Sn2HfS5Se, isolated sheet, ε_biax = +2.4% in plane
functional: PBE0@PBE
ionization energy: 7.22 eV

Cd2ZnSe2Te (space group Immm)
functional: PET-OMat-S (machine-learned potential)
remark: without LO-TO splitting
highest-frequency Γ mode without LO–TO splitting: 133 cm⁻¹

GeSi6C7 (space group #119)
functional: GFN1-xTB (tight binding)
calculated minimum direct energy gap: 2.148 eV

InGa2SbBi2 (space group #156), under biaxial strain of -0.75% in the (0001) plane
functional: r²SCAN+D3(BJ)
electronic DOS in a window of about ±0.2 eV centered on the Fermi energy: 0.036 states/eV per atom
strain-induced change in total energy: 1.143 meV per atom
average in-plane stress (σxx + σyy)/2 (tensile > 0): -0.701 GPa

bismuth indium sulfide (BiInS3), isolated sheet
functional: GGA-PBE
electron affinity: 4.75 eV

L12 Cu3Au (space group #221), +3% strain applied along the [001] axis
functional: r²SCAN
electronic DOS in a window of about ±0.2 eV centered on the Fermi energy: 0.289 states/eV per atom
average Fermi velocity: 8.791 10⁵ m/s
strain-induced change in total energy: 2.640 meV per atom
uniaxial stress σ (positive in tension): 3.016 GPa

scandium lutetium oxide (ScLuO3) (space group #164)
functional: GGA-PBE
calculated density: 7.425 g/cm³
average nearest-neighbor distance ⟨dNN⟩: 2.171 angstrom
unit-cell parameter a: 3.486 angstrom
cell length c: 11.38 angstrom
mean Sc-site bond distance (CN = 7): 2.256 angstrom

hexagonal PbPt
functional: DFT-LDA
electronic DOS in a window of about ±0.2 eV centered on the Fermi energy: 0.511 states/eV per atom
average Fermi velocity: 7.567 10⁵ m/s

Sn2TiSiO8 (space group #12)
functional: GGA-PBE
E_form: -2.15 eV atom⁻¹

B2 rubidium chloride, under biaxial strain of -2.4% in the (110) plane
functional: rSCAN
strain-induced change in total energy: 5.904 meV per atom
average in-plane stress (σxx + σyy)/2 (tensile > 0): -1.176 GPa

GeSc4Te7 (space group #164)
functional: PET-MAD-S 1.6 (machine-learned potential)
remark: doubtful: it includes the strain energy of another functional's geometry
E_form: -1.16 eV atom⁻¹

AlGa2SbAs2 (space group #8), under biaxial strain of +2% in the (001) plane
functional: SCAN
hole effective mass (harmonic mean over directions): 0.102 m_0

TaNb2Ru9 (space group P-3m1), -1.6% biaxial strain in the (10-10) plane
functional: GGA-PBEsol
electronic DOS in a window of about ±0.4 eV centered on the Fermi energy: 1.073 states/eV per atom
strain-induced change in total energy: 13.90 meV per atom
average in-plane stress (σxx + σyy)/2 (tensile > 0): -9.701 GPa

HgZnSSe (space group R3m), at 1 GPa
functional: GGA-PBE
wavenumber of the lowest-lying optical phonon at the Brillouin zone centre (negative if imaginary): 31.84 cm⁻¹

hafnium tungsten oxide (HfWO5) (space group #9)
functional: SevenNet-l3i5 (machine-learned potential)
K0: 97 GPa

TiSiC2 (space group #160), -0.8% strain applied along the [0001] axis
functional: r²SCAN+D3(BJ)-ATM
hole effective mass (harmonic mean over directions): 1.344 m_0
strain-induced change in total energy: 0.817 meV per atom
uniaxial stress σ (positive in tension): -2.807 GPa